Calculated properties

| formula | symmetry | case | method | remark | result |
|---|---|---|---|---|---|
| amorphous SiO2 (4.1 F nm⁻²) | - | etch step (*O)SiF3 + Cl(g) → *O• + SiClF3(g) (Cl• breaking the last Si-O back bond, from the Si side; once the site has reacted with 1 HF), at a site where one Si atom starts bonded to F at 1.56, F at 1.56, F at 1.57, O at 1.60 Å, 1.45 nm² cell | ωB97M-V//r2SCAN+rVV10 with a CCSD(T) cluster correction | not checked against measurements; one patch of a glass that a learned potential made; one site of one small amorphous model; the surface is metastable, as it has a lower form | E_des of the gaseous product 0.29 eV |
| monoclinic HfO2 | P21/c | Os on Hf's site, charge -1, spin 1/2, about C1 symmetry, nucleus: O with 1 Os at 2.01 Å and 2 Hf at 2.01 to 2.12 Å, 2.01 Å from the atom with the most spin | PBEsol on HSE06 geometries | - | Fermi contact hyperfine coupling a_iso of ¹⁷O -2.44 MHz; axial component of the ¹⁷O hyperfine tensor, (A∥ − A_iso)/2 -6.44 MHz; ¹⁷O nuclear quadrupole coupling e²Qq/h -3.38 MHz; Voronoi spin population of the atom 0.048 electrons |